{"compound": "magnesia", "space_group": "Fm-3m", "system": "Mn_Mg, charge +1, spin 2, about D4h symmetry, nucleus: Mg with 6 O at 2.07 to 2.12 Å, 2.99 Å from the atom with the most spin, mean of 4 alike", "method": "r2SCAN on HSE06 geometries", "remark": "the isotropic part lacks core polarization", "²⁵Mg isotropic hyperfine coupling constant [MHz]": -0.35, "axial component b of the ²⁵Mg hyperfine tensor (A∥ = A_iso + 2b) [MHz]": -0.18}